ZrPtPb in F-43m, (111) surface by r²SCAN => surface energy 1.5 J/m2
intermetallic Ni2MnGa(114) surface in I4/mmm, No. 139 by r²SCAN => surface energy 2.0 J/m2
calcium zinc phosphide CaZn2P2 in P-3m1, No. 164, (0001) slab by r²SCAN => surface energy 0.6 J/m2
zinc-blende GeSi(210) surface in F-43m, No. 216 by r²SCAN => surface energy 1.4 J/m2
MnOs in Pm-3m, (110) surface by r²SCAN => surface energy 2.8 J/m2
Mo2Te3Se in P3m1, (0001) surface by r2SCAN+rVV10 => surface energy 0.2 J/m2
Zn2Sn2AsP3 in C2, (110) surface by r²SCAN (remark: may be polar) => surface energy 0.9 J/m2
AlAsO4 (aluminum arsenate) in I41md, No. 109, (310) slab by r²SCAN => surface energy 1.3 J/m2
intermetallic ScNi3(100) surface in Pm-3m, No. 221 by r²SCAN => surface energy 2.2 J/m2
FeAl in P4/mmm, (101) surface by r²SCAN => surface energy 1.6 J/m2
Cu2SiSeS2(010) surface in Imm2, No. 44 by r²SCAN => surface energy 0.4 J/m2
intermetallic MnCo8(301) surface in I4/mmm, No. 139 by r²SCAN => surface energy 2.4 J/m2
zirconium titanium nitride ZrTi2N3 in Immm, No. 71, (010) slab by r²SCAN => surface energy 1.5 J/m2
Mn13Fe3 in Amm2, (001) surface by r²SCAN => surface energy 1.9 J/m2
intermetallic Sc3CuGa2(01-13) surface in P-3m1, No. 164 by r²SCAN => surface energy 1.4 J/m2
Te3Se(110) surface in C2/m, No. 12 by r2SCAN+rVV10 => surface energy 0.2 J/m2
strontium chromium fluoride Sr5Cr3F19 in P1, No. 1, (211) slab by r²SCAN => surface energy 0.6 J/m2
NaMn3S6 in P-3m1, (0001) surface by r2SCAN+rVV10 => surface energy 0.2 J/m2
intermetallic Sc3Ni2Zn3(010) surface in Cmcm, No. 63, without spin polarization by r²SCAN => surface energy 1.2 J/m2
AsSe2(110) surface in C2, No. 5 by r²SCAN => surface energy 0.3 J/m2
lithium silver oxide LiAg3O2 in Ibam, No. 72, (110) slab by r²SCAN => surface energy 0.6 J/m2
zirconium zinc carbide Zr2ZnC in Cmcm, No. 63, (001) slab by r²SCAN => surface energy 1.7 J/m2
Ba13Nb14O42 in P-1, (01-1) surface by r²SCAN => surface energy 1.3 J/m2
Ho2Fe3Al in R-3m, (02-21) surface by r²SCAN => surface energy 1.6 J/m2